First-principles data

1. Sr$_2$IrGa (space group R3m): vdW-DF-cx average DOS within approximately ±0.2 eV of the Fermi level 0.651 states/eV per atom
2. CaYAsS (space group R3m): HSE06 hybrid DFT calculated lowest direct band-gap energy E$_{dir}$ 1.816 eV